HSE12 gives Ba2Rh [P63mc] an atomic volume of 44.1 Å³/atom.
GGA-PBEsol gives B2NAs [P-4m2] (-0.8% uniaxial strain along [001]) an atomic volume of 9.4 Å³/atom.
Stillinger-Weber (force field) predicts that ordered HgS0.8Se0.2 [Imm2] has an atomic volume of 25.7 Å³/atom.
AM05 predicts that CuAl7 [P4/mmm] has an atomic volume of 15.4 Å³/atom.